compound; case; method; remark; transition-state energy (relative to the separated reactants) [eV]; activation barrier (from the adsorbed state) [eV]; shift of the transition-state energy by the inhibitor (inhibited less uninhibited surface, each at its best site) [eV]; reaction energy (from the separated reactants to the adsorbed products) [eV]; reaction energy (from the separated reactants to the separated products) [eV]
amorphous HfO2 with 6.7 OH/nm²; "reaction O-H* + ZnEt2 → O-ZnEt* + C2H6 (ZnEt2 = diethylzinc) at a full inhibitor layer of aniline (bound by aniline + OH* → C6H6N* + H2O; 4.2 per nm²), less one molecule per cell,, 1.19 nm² cell"; rev-vdW-DF2//r2SCAN+rVV10; "not checked against measurements; one patch of a glass that a learned potential made"; 0.13; 0.69; 0.31; -1.41; -1.45